Computed values

We ran r²SCAN with HSE06 band edges on a Zr₃Co/ZnO(101̄0) Schottky junction (remark: this method failed its lab check) and found that its φBn is -0.27 eV and its φBp is 2.77 eV.

We ran r²SCAN+rVV10 with HSE06 band edges on the Au(111)/h-BN monolayer contact and found that its φBn is 3.515 eV and its φBp is 2.106 eV.

When a P6̄2m TaN(101̄1) contact to Cmc2₁ Ca₃Ti₂O₇(100) is calculated with r²SCAN+rVV10 with HSE06 band edges (remark: this method failed a lab check: a barrier's change between two metals on one substrate), the φBn is 0.16 eV and the φBp is 3.87 eV.

When a P6₃/mmc Nd(0001) contact to R3̄c NdAlO₃(0001) is calculated with r²SCAN+rVV10 with HSE06 band edges (remark: this method failed a lab check: a barrier's change between two metals on one substrate; 4f levels left out), the φBn is 1.29 eV and the φBp is 4.38 eV.

When a Gd₅Si₃/AlN(0001) Schottky junction is calculated with r²SCAN with HSE06 band edges (remark: this method failed its lab check; 4f levels left out), the φBn is 2.18 eV and the φBp is 3.43 eV.

We ran r²SCAN+rVV10 with HSE06 band edges on a Pa3̄ PdSb₂(100) contact to Pnma Ca₂GeO₄(101) (remark: this method failed a lab check: a barrier's change between two metals on one substrate) and found that its φBn is 2.30 eV and its φBp is 3.16 eV.

We ran r²SCAN with HSE06 band edges on NbO on c-BN(110) (remark: this method failed its lab check) and found that its φBn is 4.08 eV and its φBp is 1.70 eV.

We ran hybrid DFT (HSE06) on Y in place of Ni at the interface of NiSi(101) on Si(111) (1.95×10¹⁴ per cm²) (remark: another sort of site lies lower; a lone dopant may differ; an idealized interface; the same calculation in r2SCAN failed its lab check) and found that its electron barrier height is 0.27 eV and its hole Schottky barrier height is 0.89 eV.

When a P4/mmm CoPt(100) contact to Ia3̄ Dy₂O₃(110) is calculated with r²SCAN+rVV10 with HSE06 band edges (remark: this method failed a lab check: a barrier's change between two metals on one substrate; 4f levels left out), the φBn is 1.82 eV and the φBp is 3.68 eV.

We ran r²SCAN+rVV10 with HSE06 band edges on monolayer GaS on Al(110) (remark: this method failed a lab check: a barrier's change between two contacts, against spectra) and found that its φBn is 0.487 eV and its φBp is 2.788 eV.

We ran r²SCAN+rVV10 with HSE06 band edges on a P6₃/mmc Zr₂InN(0001) contact to P2/c LuTaO₄(010) (remark: this method failed a lab check: a barrier's change between two metals on one substrate) and found that its φBn is 1.07 eV and its φBp is 4.64 eV.

We ran r²SCAN with HSE06 band edges on a ZrOs/Si(001) Schottky junction (remark: this method failed its lab check) and found that its φBn is 0.29 eV and its φBp is 0.82 eV.

We ran r²SCAN with HSE06 band edges on a NiSi₂/ZnO(101̄0) Schottky junction (remark: this method failed its lab check) and found that its φBn is -0.09 eV and its φBp is 2.59 eV.

We ran r²SCAN+rVV10 with HSE06 band edges on a P6/mmm LaGa₂(101̄2) contact to I4/mmm BaO₂(001) (remark: this method failed a lab check: a barrier's change between two metals on one substrate) and found that its φBn is 0.66 eV and its φBp is 3.19 eV.

When a Cmcm TiSi₂(021) contact to F4̄3m BN(110) is calculated with r²SCAN+rVV10 with HSE06 band edges (remark: this method failed a lab check: a barrier's change between two metals on one substrate), the φBn is 2.86 eV and the φBp is 2.93 eV.

We ran r²SCAN+rVV10 with HSE06 band edges on a P6₄22 TaSi₂(0001) contact to I222 Ag₂BaSnSe₄(010) (remark: this method failed a lab check: a barrier's change between two metals on one substrate) and found that its φBn is 0.64 eV and its φBp is 0.23 eV.

We ran DFT (r2SCAN) on the interface of NiSi2(111) on Si(111), type A (remark: an idealized interface; this method failed its lab check) and found that its electron barrier height is 0.53 eV and its hole Schottky barrier height is 0.25 eV.

When a P4₂/mnm RuO₂(110) contact to I4̄2m Cu₂CdGeTe₄(001) is calculated with r²SCAN+rVV10 with HSE06 band edges (remark: this method failed a lab check: a barrier's change between two metals on one substrate), the φBn is 0.14 eV and the φBp is 0.39 eV.

When a GdSi/Si(001) Schottky junction, with In segregated at the interface is calculated with r²SCAN with HSE06 band edges (remark: this method failed its lab check; 4f levels left out), the φBn is 0.42 eV and the φBp is 0.70 eV.

When a Ni₃B/Cd₂SeTe(001) Schottky junction is calculated with r²SCAN with HSE06 band edges (remark: this method failed its lab check), the φBn is 0.38 eV and the φBp is 0.71 eV.

We ran r²SCAN with HSE06 band edges on ZrSi on Si(111), with segregated Pt (remark: this method failed its lab check) and found that its φBn is 0.28 eV and its φBp is 0.84 eV.

When Pt2Ge on GaN(10-10) is calculated with r²SCAN with HSE06 band edges (remark: this method failed its lab check), the φBn is 1.32 eV and the φBp is 1.83 eV.

When a RhSb/Ge(001) Schottky junction is calculated with r²SCAN with HSE06 band edges (remark: this method failed its lab check), the φBn is 0.69 eV and the φBp is -0.04 eV.

We ran r²SCAN+rVV10 with HSE06 band edges on Pm-3m MgPd(110) on Pa-3 PtP2(110) (remark: this method failed a lab check: a barrier's change between two metals on one substrate) and found that its φBn is 1.02 eV and its φBp is 0.74 eV.